Simulation summary

rVV10 run on PdSe2Br6 (P-1) (remark: without LO-TO splitting) finished: top zone-centre optical mode = 253 cm⁻¹
DFT (PBEsol) run on PtGe2 (platinum digermanide) (Fm-3m, no. 225), on the lattice of PtSn2 (remark: without LO-TO splitting) finished: top zone-centre optical mode = 82 cm⁻¹
r2SCAN meta-GGA run on C54 titanium digermanide (Fddd, no. 70), -2% biaxial strain in the (100) plane (remark: without LO-TO splitting) finished: top zone-centre optical mode = 343 cm⁻¹
DFT (PBEsol) run on MgZnSe2 (R3m), at 3 GPa (remark: without LO-TO splitting) finished: top zone-centre optical mode = 318 cm⁻¹
vdW-DF run on RbCuSe (P-6m2, no. 187) (remark: without LO-TO splitting) finished: top zone-centre optical mode = 158 cm⁻¹
DFT-LDA run on L12 ZrPt3, +0.75% biaxial strain in the (001) plane (remark: without LO-TO splitting) finished: top zone-centre optical mode = 189 cm⁻¹
DFT (PBEsol) run on InCdF3 (Pm-3m) (remark: without LO-TO splitting) finished: top zone-centre optical mode = 427 cm⁻¹
r²SCAN+D3(BJ) run on ScAl3N4 (R3m) (remark: without LO-TO splitting) finished: top zone-centre optical mode = 841 cm⁻¹